DFT results

| Crystal | System | Method | Remark | Energy relative to the most stable structure found for this film [meV per cation] |
|---|---|---|---|---|
| freestanding HfO<sub>2</sub> membrane with (111) faces and 5 cation layers, derived from the polar oIII polymorph (Pca2_1) | polar axis c, with 1 × (O replaced by 2 Cl) on each face per 45 Å² cell | r²SCAN+rVV10 | not checked against measurements; includes the effect of the field from its faces' net charge; it may have no barrier to the lower form; only metastable | 6 |
| freestanding Hf<sub>0.5</sub>Zr<sub>0.5</sub>O<sub>2</sub> membrane with (011) faces and 8 cation layers, derived from the polar oIII polymorph (Pca2_1) | polar axis c, Hf and Zr in alternate planes, with 3 NH3 taken up on each face per 37 Å² cell | r²SCAN+rVV10 | not checked against measurements; includes the effect of the field from its faces' net charge; it may have no barrier to the lower form; only metastable | 11 |